Simulation summary

Task: estimate the r²SCAN+U result for Rb2Mn(SO4)2·6H2O [P21/c].
Answer: one-dimensional r.m.s. amplitude of vibration of rubidium atoms at 0 K 0.058 Å, one-dimensional r.m.s. amplitude of vibration of manganese atoms at 0 K 0.053 Å, one-dimensional r.m.s. amplitude of vibration of hydrogen atoms at 0 K 0.138 Å, one-dimensional r.m.s. amplitude of vibration of sulfur atoms at 0 K 0.051 Å and one-dimensional r.m.s. amplitude of vibration of oxygen atoms at 0 K 0.075 Å

Q: What does r²SCAN+U give for Mn3B7O13F boracite?
A: The one-dimensional r.m.s. amplitude of vibration of manganese atoms at 0 K is 0.044 Å, the one-dimensional r.m.s. amplitude of vibration of boron atoms at 0 K is 0.049 Å, the one-dimensional r.m.s. amplitude of vibration of oxygen atoms at 0 K is 0.049 Å and the one-dimensional r.m.s. amplitude of vibration of fluorine atoms at 0 K is 0.065 Å.

Q: What does r2SCAN meta-GGA give for RbY(SeO3)2 [Pnma]?
A: The one-dimensional r.m.s. amplitude of vibration of rubidium atoms at 0 K is 0.051 Å, the one-dimensional r.m.s. amplitude of vibration of yttrium atoms at 0 K is 0.039 Å, the one-dimensional r.m.s. amplitude of vibration of selenium atoms at 0 K is 0.044 Å and the one-dimensional r.m.s. amplitude of vibration of oxygen atoms at 0 K is 0.068 Å.

Task: estimate the r²SCAN+rVV10 result for SnCd2SiAs4 [I-4].
Answer: one-dimensional r.m.s. amplitude of vibration of cadmium atoms at 0 K 0.046 Å, one-dimensional r.m.s. amplitude of vibration of tin atoms at 0 K 0.039 Å, one-dimensional r.m.s. amplitude of vibration of silicon atoms at 0 K 0.050 Å and one-dimensional r.m.s. amplitude of vibration of arsenic atoms at 0 K 0.043 Å

Q: What does r2SCAN meta-GGA give for Al4ZnO7 [C2/c]?
A: The one-dimensional r.m.s. amplitude of vibration of zinc atoms at 0 K is 0.042 Å, the one-dimensional r.m.s. amplitude of vibration of aluminum atoms at 0 K is 0.044 Å and the one-dimensional r.m.s. amplitude of vibration of oxygen atoms at 0 K is 0.055 Å.

Q: What does r2SCAN meta-GGA give for Zn2NI [Pnma]?
A: The one-dimensional r.m.s. amplitude of vibration of zinc atoms at 0 K is 0.054 Å, the one-dimensional r.m.s. amplitude of vibration of nitrogen atoms at 0 K is 0.053 Å and the one-dimensional r.m.s. amplitude of vibration of iodine atoms at 0 K is 0.045 Å.

Task: estimate the r2SCAN meta-GGA result for apatite-type V3Sr5O12Cl.
Answer: one-dimensional r.m.s. amplitude of vibration of strontium atoms at 0 K 0.043 Å, one-dimensional r.m.s. amplitude of vibration of vanadium atoms at 0 K 0.040 Å, one-dimensional r.m.s. amplitude of vibration of oxygen atoms at 0 K 0.066 Å and one-dimensional r.m.s. amplitude of vibration of chlorine atoms at 0 K 0.062 Å

Task: estimate the r2SCAN meta-GGA result for GaGdGe2O7 [P21/c].
Answer: one-dimensional r.m.s. amplitude of vibration of gadolinium atoms at 0 K 0.031 Å, one-dimensional r.m.s. amplitude of vibration of gallium atoms at 0 K 0.036 Å, one-dimensional r.m.s. amplitude of vibration of germanium atoms at 0 K 0.034 Å and one-dimensional r.m.s. amplitude of vibration of oxygen atoms at 0 K 0.057 Å

Q: What does r2SCAN meta-GGA give for Ti2In2N [R-3m]?
A: The one-dimensional r.m.s. amplitude of vibration of titanium atoms at 0 K is 0.040 Å, the one-dimensional r.m.s. amplitude of vibration of indium atoms at 0 K is 0.039 Å and the one-dimensional r.m.s. amplitude of vibration of nitrogen atoms at 0 K is 0.052 Å.

Q: What does r2SCAN meta-GGA give for Ga2MgGeN4 [I-42m]?
A: The one-dimensional r.m.s. amplitude of vibration of magnesium atoms at 0 K is 0.048 Å, the one-dimensional r.m.s. amplitude of vibration of gallium atoms at 0 K is 0.035 Å, the one-dimensional r.m.s. amplitude of vibration of germanium atoms at 0 K is 0.033 Å and the one-dimensional r.m.s. amplitude of vibration of nitrogen atoms at 0 K is 0.049 Å.

Task: estimate the r2SCAN meta-GGA result for NbCuTe2 [P21/m].
Answer: one-dimensional r.m.s. amplitude of vibration of copper atoms at 0 K 0.047 Å, one-dimensional r.m.s. amplitude of vibration of niobium atoms at 0 K 0.037 Å and one-dimensional r.m.s. amplitude of vibration of tellurium atoms at 0 K 0.035 Å

Task: estimate the r2SCAN meta-GGA result for Cu7Mn [Fm-3m].
Answer: one-dimensional r.m.s. amplitude of vibration of manganese atoms at 0 K 0.041 Å and one-dimensional r.m.s. amplitude of vibration of copper atoms at 0 K 0.043 Å

Task: estimate the r2SCAN meta-GGA result for Y3RuO6 [R-3].
Answer: one-dimensional r.m.s. amplitude of vibration of yttrium atoms at 0 K 0.034 Å, one-dimensional r.m.s. amplitude of vibration of ruthenium atoms at 0 K 0.029 Å and one-dimensional r.m.s. amplitude of vibration of oxygen atoms at 0 K 0.055 Å

Task: estimate the r²SCAN+rVV10 result for Ba2TeS [R-3m].
Answer: one-dimensional r.m.s. amplitude of vibration of barium atoms at 0 K 0.041 Å, one-dimensional r.m.s. amplitude of vibration of tellurium atoms at 0 K 0.042 Å and one-dimensional r.m.s. amplitude of vibration of sulfur atoms at 0 K 0.059 Å

Q: What does r2SCAN meta-GGA give for PdBa2F6 [Cmce]?
A: The one-dimensional r.m.s. amplitude of vibration of barium atoms at 0 K is 0.039 Å, the one-dimensional r.m.s. amplitude of vibration of palladium atoms at 0 K is 0.040 Å and the one-dimensional r.m.s. amplitude of vibration of fluorine atoms at 0 K is 0.072 Å.

Q: What does r2SCAN meta-GGA give for Zn7P10 [Fdd2]?
A: The one-dimensional r.m.s. amplitude of vibration of zinc atoms at 0 K is 0.050 Å and the one-dimensional r.m.s. amplitude of vibration of phosphorus atoms at 0 K is 0.048 Å.